Simulation summary

[r²SCAN] La6Ru3Te in P21/m: Te 5s orbital occupancy per atom = 1.7, occupied Te 5s band center relative to the Fermi level = -11.71 eV, Te 5p orbital occupancy per atom = 4.5, occupied Te 5p band center relative to the Fermi level = -3.48 eV
[r²SCAN] Cu7Si2Zn in I4/mmm: Cu 3d orbital occupancy per atom = 9.7, occupied Cu 3d band center relative to the Fermi level = -3.47 eV, Zn 3d orbital occupancy per atom = 10, occupied Zn 3d band center relative to the Fermi level = -7.64 eV, Si 3p orbital occupancy per atom = 3.6, occupied Si 3p band center relative to the Fermi level = -3.92 eV
[r²SCAN] FeZn5Zr6 in Immm: Zr 4d orbital occupancy per atom = 3.4, occupied Zr 4d band center relative to the Fermi level = -1.76 eV, Fe 3d orbital occupancy per atom = 6.8, occupied Fe 3d band center relative to the Fermi level = -1.81 eV, Zn 3d orbital occupancy per atom = 9.9, occupied Zn 3d band center relative to the Fermi level = -7.27 eV
[r²SCAN] Li2N4WZr in Pmn21: Zr 4d orbital occupancy per atom = 2.1, occupied Zr 4d band centre relative to the VBM = -2.93 eV, W 5d orbital occupancy per atom = 3.5, occupied W 5d band centre relative to the VBM = -3.82 eV, N 2p orbital occupancy per atom = 4.2, occupied N 2p band centre relative to the VBM = -2.40 eV
[r²SCAN] AlCa5 in Cmmm: Al 3p orbital occupancy per atom = 3.7, occupied Al 3p band center relative to the Fermi level = -1.05 eV
[r2SCAN+rVV10] C10H14MnO9 in P-1: O 2p orbital occupancy per atom = 4.7, occupied O 2p band centre relative to the VBM = -5.61 eV
[r²SCAN] FeCo in P21/m: Fe 3d orbital occupancy per atom = 6.7, occupied Fe 3d band center relative to the Fermi level = -3.16 eV, Co 3d orbital occupancy per atom = 7.7, occupied Co 3d band center relative to the Fermi level = -2.97 eV
[r²SCAN] ZrRuSi in P-62m: Zr 4d orbital occupancy per atom = 3.0, occupied Zr 4d band center relative to the Fermi level = -2.82 eV, Ru 4d orbital occupancy per atom = 7.4, occupied Ru 4d band center relative to the Fermi level = -2.75 eV, Si 3p orbital occupancy per atom = 2.9, occupied Si 3p band center relative to the Fermi level = -3.65 eV
[r²SCAN] BaF5Lu in C2/c: Ba 5p orbital occupancy per atom = 5.9, occupied Ba 5p band centre relative to the VBM = -8.71 eV, Lu 5d orbital occupancy per atom = 1.0, occupied Lu 5d band centre relative to the VBM = -2.61 eV, Lu 4f orbital occupancy per atom = 14, occupied Lu 4f band centre relative to the VBM = -0.34 eV
[r²SCAN] HfSb in P213: Hf 5d orbital occupancy per atom = 3.2, occupied Hf 5d band center relative to the Fermi level = -2.39 eV, Sb 5s orbital occupancy per atom = 1.5, occupied Sb 5s band center relative to the Fermi level = -10.08 eV, Sb 5p orbital occupancy per atom = 3.5, occupied Sb 5p band center relative to the Fermi level = -3.61 eV
[r²SCAN] ScHf2Zr in Imm2: Sc 3d orbital occupancy per atom = 1.8, occupied Sc 3d band center relative to the Fermi level = -1.18 eV, Hf 5d orbital occupancy per atom = 3.1, occupied Hf 5d band center relative to the Fermi level = -1.41 eV, Zr 4d orbital occupancy per atom = 3.2, occupied Zr 4d band center relative to the Fermi level = -1.38 eV
[r2SCAN+U] Cu2NiO4 in I41/a: Cu 3d orbital occupancy per atom = 9.1, occupied Cu 3d band centre relative to the VBM = -4.49 eV, Ni 3d orbital occupancy per atom = 8.1, occupied Ni 3d band centre relative to the VBM = -3.05 eV, O 2p orbital occupancy per atom = 5.0, occupied O 2p band centre relative to the VBM = -3.25 eV
[r²SCAN] Ge2SbSc6Se3 in C2/m: Sb 5s orbital occupancy per atom = 1.6, occupied Sb 5s band center relative to the Fermi level = -9.95 eV, Sb 5p orbital occupancy per atom = 4.0, occupied Sb 5p band center relative to the Fermi level = -2.91 eV, Se 4p orbital occupancy per atom = 4.8, occupied Se 4p band center relative to the Fermi level = -4.58 eV
[r²SCAN] BaF6O4Zr3 in Fm-3m: Ba 5p orbital occupancy per atom = 5.9, occupied Ba 5p band centre relative to the VBM = -9.60 eV, Zr 4d orbital occupancy per atom = 1.6, occupied Zr 4d band centre relative to the VBM = -3.60 eV, O 2p orbital occupancy per atom = 5.0, occupied O 2p band centre relative to the VBM = -1.87 eV
[r²SCAN] Al5Co4Zn in P4/mmm: Co 3d orbital occupancy per atom = 8.1, occupied Co 3d band center relative to the Fermi level = -2.03 eV, Zn 3d orbital occupancy per atom = 9.9, occupied Zn 3d band center relative to the Fermi level = -8.49 eV, Al 3p orbital occupancy per atom = 2.4, occupied Al 3p band center relative to the Fermi level = -4.53 eV
[r²SCAN] Ir3Y2Zr in P63/mmc: Y 4d orbital occupancy per atom = 2.1, occupied Y 4d band center relative to the Fermi level = -2.60 eV, Zr 4d orbital occupancy per atom = 3.1, occupied Zr 4d band center relative to the Fermi level = -2.78 eV, Ir 5d orbital occupancy per atom = 8.0, occupied Ir 5d band center relative to the Fermi level = -2.91 eV
[r2SCAN+rVV10] Cs3Pa3ZrTe8 in R-3m: Cs 5p orbital occupancy per atom = 6.0, occupied Cs 5p band center relative to the Fermi level = -10.08 eV, Pa 6d orbital occupancy per atom = 2.6, Pa 5f orbital occupancy per atom = 1.9, occupied Pa 5f band center relative to the Fermi level = -0.73 eV, Zr 4d orbital occupancy per atom = 2.9
[r2SCAN+rVV10] C5H13NO in P212121: C 2p orbital occupancy per atom = 3.0, occupied C 2p band centre relative to the VBM = -4.20 eV, H 1s orbital occupancy per atom = 0.7, occupied H 1s band centre relative to the VBM = -4.84 eV, O 2p orbital occupancy per atom = 4.8, occupied O 2p band centre relative to the VBM = -2.97 eV
[r²SCAN] MnPPd5 in P4/mmm: Mn 3d orbital occupancy per atom = 5.4, occupied Mn 3d band center relative to the Fermi level = -2.97 eV, Pd 4d orbital occupancy per atom = 9.3, occupied Pd 4d band center relative to the Fermi level = -3.07 eV, P 3p orbital occupancy per atom = 3.4, occupied P 3p band center relative to the Fermi level = -5.39 eV
[r2SCAN+U+rVV10] C6H12K2MnN8O16 in P-1: O 2p orbital occupancy per atom = 4.7, occupied O 2p band centre relative to the VBM = -4.48 eV, N 2p orbital occupancy per atom = 2.5, occupied N 2p band centre relative to the VBM = -6.37 eV, H 1s orbital occupancy per atom = 0.4, occupied H 1s band centre relative to the VBM = -7.82 eV
[r2SCAN+rVV10] Na2MnGe2Se6 in I4/mcm: Mn 3d orbital occupancy per atom = 5.3, occupied Mn 3d band centre relative to the VBM = -2.49 eV, Ge 4s orbital occupancy per atom = 1.3, occupied Ge 4s band centre relative to the VBM = -9.43 eV, Ge 4p orbital occupancy per atom = 2.3, Se 4p orbital occupancy per atom = 4.6
[r2SCAN+rVV10] AsF6ISe6 in P2/c: As 4s orbital occupancy per atom = 0.6, occupied As 4s band centre relative to the VBM = -11.07 eV, As 4p orbital occupancy per atom = 0.9, occupied As 4p band centre relative to the VBM = -7.31 eV, Se 4p orbital occupancy per atom = 3.8, occupied Se 4p band centre relative to the VBM = -2.69 eV
[r²SCAN] Al5RuY in P4/mmm: Y 4d orbital occupancy per atom = 2.6, occupied Y 4d band center relative to the Fermi level = -2.43 eV, Ru 4d orbital occupancy per atom = 7.7, occupied Ru 4d band center relative to the Fermi level = -2.61 eV, Al 3p orbital occupancy per atom = 2.0, occupied Al 3p band center relative to the Fermi level = -3.21 eV
[r²SCAN] C4Mg3O12Sn in R32: Sn 5s orbital occupancy per atom = 1.9, occupied Sn 5s band centre relative to the VBM = -3.47 eV, Sn 5p orbital occupancy per atom = 0.9, occupied Sn 5p band centre relative to the VBM = -4.95 eV, C 2p orbital occupancy per atom = 1.4, occupied C 2p band centre relative to the VBM = -7.08 eV
[r2SCAN+rVV10] Tl3YSn2Se6 in C2/m: Sn 5p orbital occupancy per atom = 1.9, Se 4p orbital occupancy per atom = 4.5, occupied Se 4p band center relative to the Fermi level = -2.81 eV
[r2SCAN+rVV10] C19H15BrO3 in P-1: C 2p orbital occupancy per atom = 2.7, occupied C 2p band centre relative to the VBM = -4.69 eV, H 1s orbital occupancy per atom = 0.7, occupied H 1s band centre relative to the VBM = -5.50 eV, O 2p orbital occupancy per atom = 4.4, occupied O 2p band centre relative to the VBM = -3.84 eV
[r2SCAN+rVV10] F8Sb2Zn in C2/m: F 2p orbital occupancy per atom = 5.6, occupied F 2p band centre relative to the VBM = -3.69 eV
[r2SCAN+rVV10] Br6CsLi2Tl in P1: Cs 5p orbital occupancy per atom = 6.0, occupied Cs 5p band centre relative to the VBM = -6.50 eV, Tl 6s orbital occupancy per atom = 1.1, occupied Tl 6s band centre relative to the VBM = -5.32 eV, Tl 6p orbital occupancy per atom = 1.4, Br 4p orbital occupancy per atom = 5.5
[r²SCAN] NiTi3Te6 in R-3: Ni 3d orbital occupancy per atom = 8.9, occupied Ni 3d band center relative to the Fermi level = -2.07 eV, Ti 3d orbital occupancy per atom = 2.9, occupied Ti 3d band center relative to the Fermi level = -2.29 eV, Te 5s orbital occupancy per atom = 1.8, occupied Te 5s band center relative to the Fermi level = -11.63 eV
[r²SCAN] AcBrF2 in Cmcm: F 2p orbital occupancy per atom = 5.4, occupied F 2p band centre relative to the VBM = -3.79 eV
[r²SCAN] CaZr4N5 in Immm: Zr 4d orbital occupancy per atom = 2.4, occupied Zr 4d band center relative to the Fermi level = -4.22 eV, N 2p orbital occupancy per atom = 4.2, occupied N 2p band center relative to the Fermi level = -4.64 eV
[r²SCAN] MnMo2S4 in C2/m: Mn 3d orbital occupancy per atom = 5.3, occupied Mn 3d band centre relative to the VBM = -3.65 eV, Mo 4d orbital occupancy per atom = 5.1, occupied Mo 4d band centre relative to the VBM = -3.44 eV, S 3p orbital occupancy per atom = 4.6, occupied S 3p band centre relative to the VBM = -4.57 eV